{"compound": "CoGa2(010) surface", "space_group": "Fddd, No. 70", "system": "4.3 Å film", "method": "PBEsol", "work function [eV]": 4.56}
{"compound": "CdZn7S7Se", "space_group": "P3m1", "system": "Sb substituting for Se, 1 in 4", "method": "HSE06", "theoretical widest gap near the Fermi level [eV]": 0.515, "theoretical gap between filled and empty levels [eV]": 0.000}
{"compound": "Ag2HgGeTe4", "space_group": "I-42m", "system": "(100) surface, 9.5 Å film", "method": "r2SCAN", "electron affinity [eV]": 5.00}
{"compound": "ZnInNO(010) surface", "space_group": "Pmc21, No. 26", "system": "11.6 Å film", "method": "HSE06", "ionization energy [eV]": 6.03}
{"compound": "Ba2InTe4", "space_group": "P21/m", "system": "(001) surface, 9.3 Å film", "method": "HISS", "theoretical band gap [eV]": 0.00}
{"compound": "zinc monoselenide", "method": "LDA", "theoretical widest gap near the Fermi level [eV]": 1.038, "theoretical gap between filled and empty levels [eV]": 1.038, "experimental value": "band gap 2.7 eV (zincblende, 298 K)"}
{"compound": "V2Ni3(001) surface", "space_group": "Cmcm, No. 63", "system": "8.2 Å film", "method": "PBEsol", "magnetic moment [μB per atom]": 0.02}
{"compound": "Hf3ZrS6Se2", "space_group": "Pm", "method": "r2SCAN+D3(BJ)", "lattice constant a [Å]": 6.350, "lattice constant b [Å]": 3.670, "lattice constant c [Å]": 11.94}